formula	symmetry	system	theory	enthalpy of formation [eV/atom]
ordered HfSnSe₂.₅S₁.₅	-	ultrathin sheet	PET-OMat-S (machine-learned potential)	-0.86
MoW₂S₃Te₃	-	ultrathin sheet	DFT-PBE	-0.42
K₂AlBZrO₆	R3m	-	DFT-PBE	-2.58
Li2AlGaO4	C2221	-	MACE-MPA-0 (machine-learned potential)	-2.51